DFT results

- GaLuIn₂O₆ (R3, #146): PBEsol formation energy referenced to the R3 phases of GaIn₃O₆ and GaLu₃O₆ 5.768 meV/atom